r²SCAN run on wurtzite BeO (P63mc), interstitial Co (remark: the guest may have taken a host atom's site) finished: nearest-neighbor Co-O distance (charge state +2) = 1.81 angstrom
DD-RSH-CAM run on ZnInGaO4 (R3m), Co_Ga (remark: this charge state isn't settled) finished: nearest-neighbor Co-O distance (charge state -1) = 2.03 angstrom, off-centre displacement of the Co atom at charge -1 = 0.08 angstrom
r²SCAN run on tetragonal BaTiO3 (P4mm), Co on Ti's site (remark: the perfect host is probably unstable at 0 K) finished: nearest-neighbor Co-O distance (charge state +3) = 1.73 angstrom, off-centre displacement of the Co atom at charge +3 = 0.38 angstrom, nearest-neighbor Co-O distance (charge state +2) = 1.76 angstrom, off-centre displacement of the Co atom at charge +2 = 0.01 angstrom, nearest-neighbor Co-O distance (charge state -1) = 1.92 angstrom, off-centre displacement of the Co atom at charge -1 = 0.03 angstrom